Calculated properties

harmonic transition-state theory on optB88-vdW//rev-vdW-DF2 gives the reaction Ru(dmpd)2* + O* → Ru(CH3C(CH2)CC(CH2)CH3)(dmpd)* + OH* on Ru(10-11) (dmpd: 2,4-dimethylpentadienyl) (remark: the same calculation in rev-vdW-DF2 missed its lab check on barriers) a log10 of the forward rate constant in s⁻¹ (200 °C, per site at unit coverages) of 4.5, a log10 of the forward rate constant in s⁻¹ (300 °C, per site at unit coverages) of 6.0 and a log10 of the forward rate constant in s⁻¹ (400 °C, per site at unit coverages) of 7.1.

DFT-PBEsol gives iridium oxide (IrO$_2$) [P4$_2$/mnm, tetragonal] (rutile-type lattice, shear plane (001), shear direction [010], with relaxation of all other stresses) a true shear stress (at 21% shear strain) of 23.6 GPa, a true shear stress (at 24.5% shear strain) of 27.5 GPa, a true shear stress (at 28% shear strain) of 31.1 GPa, a true shear stress (at 31.5% shear strain) of 34.1 GPa, a true shear stress (at 34% shear strain) of 35.2 GPa and a true shear stress (at 35% shear strain) of 35.2 GPa.

PW6B95-D3(BJ)//ωB97X-D3(BJ) predicts that the gas-phase abstraction reaction of H atoms with RuH$_2$(PF$_3$)$_4$ to give RuH(PF$_3$)$_4$ and H$_2$ (remark: the same calculation in ωB97M-V missed its lab check on activation energies) has an activation enthalpy at 298 K (from separated reactants, doublet path) of -2.5 kJ/mol.

HSE06-D3(BJ)//r2SCAN+rVV10 gives the reaction Si(SiH3)4(g) → Si(SiH3)3* + SiH3* (dissociative adsorption) at two bonded surface atoms (bare Si and bare Si) on silicon (110) passivated with hydrogen except at the sites involved (1.25 nm² supercell) (remark: its k-points omit Γ, so the gap may be too wide) a calculated gap of the thin slab with its surface states (before the step) of 1.40 eV, a highest occupied level of the slab (before the step, relative to vacuum) of -5.37 eV, a lowest unoccupied level of the slab (before the step, relative to vacuum) of -3.97 eV, a calculated gap of the thin slab with its surface states (at the transition state) of 1.80 eV and a calculated gap of the thin slab with its surface states (with the products adsorbed) of 2.48 eV.

HSE06-D3(BJ)//r2SCAN+rVV10 gives the reaction O-AlEt2* + O3 → O-AlEt(OOOEt)* (oxidant's insertion; following O-H* + AlEt3 → O-AlEt2* + C2H6; the grafted Al is bonded to one O and one OH of the surface) on hydroxylated α-Al$_2$O$_3$ substrate, (0001) face, bridging OH site density 15.3 nm⁻² (1.37 nm² surface cell) (remark: not checked against measurements) a reaction energy (from the separated reactants to the product) of -3.95 eV.

DFT-HSE06 predicts that As on Ge's site next to As on Ge's site in diamond-cubic Ge [Fd-3m] (in its lowest form at each charge) (remark: the pair may not be bound) has a relaxation volume (charge +2, Fermi level at the valence band top) of 6.1 Å³, a relaxation volume (charge +2, Fermi level at the conduction band bottom) of 22.4 Å³, a slope of the formation energy with tensile biaxial strain in the (001) plane (charge +2, Fermi level at the valence band top) of -36 meV/% and a slope of the formation energy with tensile strain under uniaxial stress along [110] (charge +2, Fermi level at the valence band top) of -18 meV/%.

DD-PBE0 on HSE06 geometries gives a substitutional yttrium impurity at the hafnium site next to a copper interstitial in baddeleyite-type HfO$_2$ (charge -1, spin 1/2, about C1 symmetry, nucleus: Y with 7 O at 2.17 to 2.33 Å, part of the defect, 3.39 Å from the atom with the most spin) (remark: hardly checked against measurements for such a metal; this charge is never the stable one; the isotropic part lacks core polarization) an isotropic ⁸⁹Y hyperfine coupling a of -0.06 MHz and an axial ⁸⁹Y hyperfine coupling b (A∥ = a + 2b) of -0.06 MHz.

DFT-r2SCAN predicts that a Zn atom (bonded to 4 O; 3.86 Å from the defect) at an O vacancy (charge +2; the missing O was bonded to 3 Ga; nearest metals Ga at 2.0 Å, Ga at 2.5 Å, Ga at 3.1 Å, Ga at 3.5 Å and Ga at 3.5 Å) in amorphous Ga-Zn oxide (Ga:Zn = 2:1) (remark: such values missed their lab check; a learned potential made the glass) has a quadrupole coupling C_Q of ⁶⁷Zn of 12.9 MHz and a field-gradient asymmetry η of 0.40.

DFT-HSE06 gives N on Si's site with added H near the interface of nitrided SiO2 on 4H-SiC(11-20) (interface 1, 2.3 Å inside the 4H-SiC) (remark: one site in one model; the passivant doesn't stay bonded at the defect) a net spin moment (charge state 0) of 0.00 μB.

rev-vdW-DF2 predicts that the O$_2$* → 2O* step on Rh(111) precovered with methylcyclopentadienyl (MeCp) at 1.9 per nm² (surface cell area 1.57 nm²) (remark: this method missed its lab check on clean surfaces' barriers) has an activation barrier from the adsorbed reactant of 0.06 eV and a reverse activation barrier from the separately adsorbed products of 2.58 eV.

a mean-field microkinetic model on rev-vdW-DF2 (worse than guessing on published processes) gives thermal ALD of Cu on Cu(111) from [Cu(Me-amd)]2, then B2H6 (doses: 10 Pa for 2 s then 100 Pa for 10 s, with 5 s purges, Me-amd: N,N'-dimethylacetamidinate) (remark: this model missed its lab check; the precursor already loosens a ligand as it lands; the model has no sink for the precursor's carbon, so any that stays limits growth; unlimited, CVD-like growth from an endless supply of gas, with solid BN favoured) a net Cu growth per cycle (300 °C) of 23000 atoms/nm².

DFT-HSE06 gives a substitutional lithium impurity at the gallium site next to a substitutional phosphorus impurity at the nitrogen site in wurtzite GaN [P6$_3$mc, hexagonal] (charge -1, spin 1/2, about C3v symmetry, nucleus: P with 3 Ga at 2.24 Å and 1 Li at 2.37 Å, part of the defect and with the most spin) (remark: the isotropic part lacks core polarization) an isotropic ³¹P hyperfine coupling a of 582 MHz and an axial ³¹P hyperfine coupling b (A∥ = a + 2b) of 200 MHz.

HISS predicts that Mg on Si's site next to a vacancy of Si in 4H-SiC [P63mc] (on the quasi-cubic site of Si and the quasi-cubic site of Si, net spin 1 μB at charge -1 and 2 μB at charge -2, in a metastable form at charge -2) (remark: the same atoms are lower as another defect; may be a broken-symmetry spin state; the spin is unsure; the pair isn't bound at some charges) has a mass-weighted displacement ΔQ between the charge states (-1/-2) of 1.51 amu^½ Å and a largest displacement of an atom between the charge states (-1/-2) of 0.26 Å.

DFT-HSE06 gives wz-ZnO with Sn and compensating vacancies on 2.08% and 2.08% of the cation lattice sites, respectively (zero stress, one Zn$_{46}$SnO$_{48}$ special quasirandom structure (SQS)) (remark: this method missed its lab check) a calculated band gap (counting any defect levels) of 2.1 eV.

PBEsol ΔSCF on r2SCAN+rVV10 geometries predicts that an O atom (in C4H10O3P; bonded to H and P) of reacted BuPO3H2 (split into C4H10O3P (on Ti) and H (on Ti)) on pristine TiN(100) (surface coverage 0.56 nm⁻²) (remark: its lab check passed, but had no case like this; other products may be lower; the hole is probably overscreened in this small cell) has a core-level O 1s binding energy (from the Fermi level, calibrated to one measured line) of 532.36 eV.

rev-vdW-DF2 predicts that Si$_3$H$_8$* → SiH$_3$SiH$_2$SiH$_2$* + H* on Cl-precovered, Si-terminated TaSi$_2$(10$\bar{1}$2) (9.2 Cl/nm²) (surface cell area 1.53 nm²) (remark: this method missed its lab check on clean surfaces' barriers; the surface itself rearranges; an adsorbed state may be short-lived; it may split as it lands; the layer has a lower arrangement that the search missed; the layer rearranges into a higher form than its reference, and a lower one may exist; may include a further rebuilding of the surface; the layer is metastable; getting through the layer probably has a higher barrier) has an activation barrier from the adsorbed reactant of 0.93 eV.

RPBE on rescaled r2SCAN geometries gives a freestanding NW (wire axis ∥ [0001], D = 0.44 nm) of Pt-Al compound Pt$_2$Al$_3$ [P$\bar{3}$m1, trigonal] (5 atoms per unit cell, composition Al$_3$Pt$_2$) a density of states at the Fermi level of 0.191 states/(eV atom).

r2SCAN with HSE06 band edges gives a substitutional phosphorus impurity at the oxygen site in monoclinic ZrO$_2$ (Wyckoff 4e, first shell of 3 Zr + 1 O, mean neighbour distance 2.21 Å, at the chemical-potential limit most favourable to the defect (P: -0.14 eV, O: -4.13 eV, zero = pure element)) (remark: an unsure finite-size correction; not checked against measurements) a formation energy with Fermi level at valence band top (charge +7) of -14.56 eV.

DD-RSH-CAM predicts that a platinum interstitial in Te-I has a distance from the Pt atom to its nearest neighbour, Te (charge 0) of 2.55 Å.

r2SCAN+rVV10//rev-vdW-DF2 predicts that H$_2$ on Al/Rh-terminated RhAl(110) with 9.9 preadsorbed F atoms/nm² (surface cell area 1.01 nm²) (remark: the layer has a lower arrangement that the search missed; the search may have missed a lower arrangement of the layer; may include a further rebuilding of the surface; a rough estimate, and no saddle) has an energy to press the molecule through the layer, relative to the gas of -0.12 eV.

rev-vdW-DF2 gives Al(CH3)2F adsorbed on Al-terminated D023-ZrAl3(110) (remark: some starts fell apart, so it may be short-lived) a zero-point energy change on adsorption of 0.02 eV, a net Bader charge on the adsorbate of -1.11 e, a work function change on adsorption (one adsorbate per 1.47 nm²) of -0.07 eV and a highest harmonic wavenumber of the adsorbate of 3001 cm-1.

r2SCAN+rVV10 predicts that a neutral N atom on Si's site in clean Si(001)-2×1, with its top layer of Ge (2.36 nm² cell) has a mean length of the N atom's bonds to the host (in the ninth atomic layer) of 1.84 Å.

PBE0-D3(BJ)//ωB97X-D3(BJ) predicts that the gas-phase dissociative ionization e⁻ + TeMe(NiPr2) → TeMe + NiPr2⁺ (rearranged) + 2 e⁻ (remark: not checked against measurements) has a thermochemical threshold energy at 0 K of 6.28 eV.

DFT-r2SCAN gives a Ga atom (with a share of the trapped electrons; neighbours O at 1.86, 1.87, 2.03 and 2.28 Å; nearest metal Ga at 2.40 Å; 3.0 Å from the defect) at interstitial H (charge -1; as a hydroxyl; nearest metals Ga at 2.3 Å, Ga at 2.3 Å, Ga at 2.4 Å, Ga at 2.5 Å and Ga at 2.9 Å) in Ga$_2$O$_3$ in the amorphous phase (remark: not checked against measurements; a learned potential made the glass; metals trap two of the electrons; includes a lasting rearrangement of the glass; without the cell's charged background, about 0.2 eV higher per unit of positive charge; with the core hole its sign may differ) an initial-state Ga 1s binding-energy shift (relative to its element's mean in the defect-free film) of -0.28 eV and an initial-state Ga 1s binding-energy shift (relative to the same atom without the defect) of 0.20 eV.